Ti4O5 (I4/m), at 3 GPa; GFN1-xTB (tight binding); V/N 9.8 Å^3/atom
InAl2Sb3 (I-4m2); r2SCAN meta-GGA; theoretical E$_{g}$ (direct) 1.230 eV
SrCu$_{2}$N$_{2}$ (P2/m), +1.5% biaxial strain in the (010) plane, other dimensions held; r2SCAN+D3(BJ); average DOS within approximately ±0.2 eV of the Fermi level 0.616 states/eV per atom
AlB2-type titanium diboride (P6/mmm); DFT (PBEsol); average DOS within approximately ±0.2 eV of the Fermi level 0.124 states/eV per atom
InB$_{3}$N$_{4}$ (Pmm2); DFT-LDA (remark: doubtful: it includes the strain energy of another functional's geometry); formation energy from the elements -0.51 eV per atom
YBiGaN3 (P3m1); DFT (PBE); conduction-band effective mass 0.15 m₀
MnP-type palladium monosilicide (Pnma); r2SCAN meta-GGA; average DOS within approximately ±0.2 eV of the Fermi level 0.233 states/eV per atom
HfSnS$_{2}$Se$_{2}$ (P3m1); r2SCAN meta-GGA; theoretical E$_{g}$ (direct) 1.523 eV
In2Ga2P3As (R3m), +1% uniaxial strain along [0001]; r2SCAN meta-GGA; E(ε) − E(0) 0.951 meV per atom; uniaxial normal stress (compression negative) 1.308 GPa
lithium tantalate (P4/mbm); DFT (PBE) (remark: doubtful: it includes the strain energy of another functional's geometry); total-energy difference E − E_R3c 86.23 meV per atom
In$_{2}$CH$_{2}$ (I$\bar{4}$m2); DFT (PBEsol) (remark: without LO-TO splitting); top zone-centre optical mode 1329 cm^-1
WAsBr (P-6m2); PBE+D3(BJ); V/N 19.2 Å^3/atom
Ge$_{2}$OF$_{2}$ (C2/m); GW (G0W0 from PBEsol); theoretical energy gap 4.65 eV
InAl$_{3}$P$_{2}$As$_{2}$ (R3m); PBE+D3; V/N 23.5 Å^3/atom
ZnTiCS (R3m); DFT (PBE); modulus of rigidity (Hill average) 27.66 GPa; VRH Young's modulus 72.27 GPa; elastic modulus C$_{11}$ 122.6 GPa; elastic modulus C$_{12}$ 46.80 GPa; elastic modulus C$_{13}$ 31.43 GPa
In2Al2N3As (Cm), -2.4% uniaxial strain along [010]; DFT (PBEsol); cell parameter a 11.31 Å; b-axis lattice constant 3.436 Å; lattice constant c 6.292 Å; ρ 5.488 g/cc; average nearest-neighbor distance ⟨d$_{NN}$⟩ 2.025 Å; shortest Al–neighbor distance in the first coordination shell 1.871 Å